Q: What does r2SCAN with half a core hole give for an O atom (neighbours Ga at 1.82 Å (which has 4 O), Zn at 1.87 Å (4 O), Zn at 1.95 Å (4 O)) in amorphous In-Ga-Zn oxide (In:Ga:Zn = 1:4:1) (defect-free, quenched sample 6, rearranged to a lower form, 1 eV broadening, energy scale calibrated to ZnO's measured peak) (remark: not checked against measurements; a learned potential made the glass)?
A: The maximum cross section σ_max of the sole O K-edge absorption peak is 1.50 Mb.

Q: What does r2SCAN with a full core hole give for an O atom (neighbours Ga at 1.87 Å (which has 4 O), Zn at 2.03 Å (4 O), In at 2.06 Å (3 O), Zn at 2.17 Å (4 O); 3.27 Å from the defect) at an O vacancy (charge +2; the missing O was bonded to 2 In and 2 Zn; nearest metals In at 2.4 Å, In at 2.4 Å, Zn at 2.6 Å, Zn at 3.4 Å and Zn at 3.5 Å) in amorphous In-Ga-Zn oxide (In:Ga:Zn = 2:1:3) (1 eV broadening, energy scale calibrated to ZnO's measured peak) (remark: not checked against measurements; a learned potential made the glass)?
A: The absolute height of the 1st of 4 peaks in the oxygen K-edge absorption spectrum is 0.37 Mb, the σ_abs at O K-edge peak 2 of 4 is 0.79 Mb, the photoabsorption cross-section σ at the 3rd of 4 O K-edge peaks is 1.00 Mb and the O K-edge XAS peak cross-section (peak 4 of 4) is 0.73 Mb.

Task: estimate the r2SCAN with half a core hole result for an O atom (of a hydroxyl; neighbours In at 2.22 Å (which has 6 O), In at 2.24 Å (7 O), In at 2.35 Å (6 O); H at 0.984 Å; 0.98 Å from the defect) at interstitial H (charge +1; as a hydroxyl; nearest metals Ga at 2.4 Å, In at 2.6 Å, In at 2.7 Å, In at 2.9 Å and Ga at 3.1 Å) in amorphous In-Ga oxide (In:Ga = 1:2) (1 eV broadening, energy scale calibrated to ZnO's measured peak) (remark: not checked against measurements; a learned potential made the glass).
Answer: absolute height of the 1st of 3 peaks in the oxygen K-edge absorption spectrum 0.69 Mb, σ_abs at O K-edge peak 2 of 3 1.43 Mb and photoabsorption cross-section σ at the 3rd of 3 O K-edge peaks 0.52 Mb

Q: What does r2SCAN with half a core hole give for the mean spectrum of 56 random O atoms in amorphous indium gallium zinc oxide with an atomic ratio of In:Ga:Zn = 5:1:6 (without defects, with a broadening of 1 eV, energy calibration based on the measured peak position of ZnO) (remark: not checked against measurements; a learned potential made the glass)?
A: The absolute height of the 1st of 2 peaks in the oxygen K-edge absorption spectrum is 0.92 Mb and the σ_abs at O K-edge peak 2 of 2 is 0.90 Mb.

Q: What does r2SCAN with a full core hole give for an O atom (neighbours Ga at 1.88 Å (which has 4 O), Zn at 2.07 Å (4 O), In at 2.10 Å (4 O), Zn at 2.49 Å (5 O); 2.48 Å from the defect) at an O vacancy (charge +2; the missing O was bonded to 1 In, 1 Ga and 2 Zn; nearest metals In at 2.2 Å, Zn at 2.3 Å, Ga at 2.5 Å, Zn at 2.6 Å and In at 3.6 Å) in amorphous In-Ga-Zn oxide (In:Ga:Zn = 3:2:1) (1 eV broadening, energy scale calibrated to ZnO's measured peak) (remark: not checked against measurements; a learned potential made the glass; includes a lasting rearrangement of the glass)?
A: The absolute height of the 1st of 2 peaks in the oxygen K-edge absorption spectrum is 1.37 Mb and the σ_abs at O K-edge peak 2 of 2 is 0.74 Mb.

Task: estimate the r2SCAN with half a core hole result for an O atom (neighbours Ga at 1.99 Å (which has 5 O), In at 2.09 Å (4 O), In at 2.15 Å (5 O), In at 2.65 Å (6 O)) in amorphous In-Ga oxide (In:Ga = 2:1) (defect-free, quenched sample 4, rearranged to a lower form, 1 eV broadening, energy scale calibrated to ZnO's measured peak) (remark: not checked against measurements; a learned potential made the glass).
Answer: absolute height of the 1st of 3 peaks in the oxygen K-edge absorption spectrum 0.76 Mb, σ_abs at O K-edge peak 2 of 3 0.68 Mb and photoabsorption cross-section σ at the 3rd of 3 O K-edge peaks 1.06 Mb

Q: What does LAK with a full core hole on r2SCAN geometries give for an O atom (neighbours Ga at 1.84 Å (which has 4 O), In at 2.13 Å (5 O), In at 2.18 Å (6 O); 2.51 Å from the defect) at an O vacancy (charge 0; the missing O was bonded to 1 In and 2 Ga; nearest metals Ga at 1.5 Å, Ga at 1.7 Å, In at 2.2 Å, Ga at 3.5 Å and Ga at 3.6 Å) in amorphous In-Ga-O with In:Ga = 1:5 (1 eV smearing, energy calibration from the experimental ZnO peak position) (remark: not checked against measurements; a learned potential made the glass)?
A: The absolute height of the 1st of 3 peaks in the oxygen K-edge absorption spectrum is 1.28 Mb, the σ_abs at O K-edge peak 2 of 3 is 0.76 Mb and the photoabsorption cross-section σ at the 3rd of 3 O K-edge peaks is 0.67 Mb.

Task: estimate the LAK with a full core hole on r2SCAN geometries result for an O atom (neighbours Ga at 1.82 Å (which has 4 O), Ga at 1.94 Å (4 O), Ga at 1.95 Å (4 O); 1.69 Å from the defect) at an O vacancy (charge +2; the missing O was bonded to 2 Ga and 1 Zn; nearest metals Ga at 1.9 Å, Ga at 2.1 Å, Zn at 2.5 Å, Ga at 3.4 Å and Ga at 3.5 Å) in amorphous Ga-Zn-O with Ga:Zn = 2:1 (1 eV smearing, energy calibration from the experimental ZnO peak position) (remark: not checked against measurements; a learned potential made the glass).
Answer: absolute height of the 1st of 3 peaks in the oxygen K-edge absorption spectrum 1.61 Mb, σ_abs at O K-edge peak 2 of 3 0.80 Mb and photoabsorption cross-section σ at the 3rd of 3 O K-edge peaks 0.50 Mb